Computed values

crystal	space group	system	method	remark	result	observed
orthorhombic ordered Cd0.5Zn0.5S	Pmm2	Se_S defect (next to 4 Cd), 1 in 12	TASK	-	calculated maximum gap around the Fermi energy 2.731 eV; calculated energy separation between the highest filled and lowest empty states 2.731 eV	-
Sn3S4Se2	-	neutral V_Se defect in a sheet, 36-atom cell	HSE12	doubtful	net magnetic moment of the simulation cell (spin only) 0.000 Bohr magnetons	-
tetragonal NaI3O8	P-4	P_O defect (site 4 of 4), 6.25% P	M08-SO	-	calculated maximum gap around the Fermi energy 3.973 eV; calculated energy separation between the highest filled and lowest empty states 3.973 eV; net magnetic moment of the simulation cell (spin only) 1 Bohr magnetons; largest atomic spin magnetic moment 0.388 Bohr magnetons	-
cobaltite (cobalt sulfarsenide)	-	(010) facet, 16.5 Å film	PBEsol+U	-	calculated energy band gap 0.31 eV	bulk CoAsS (cobaltite, Pca21): band gap = 0.6 eV (298 K)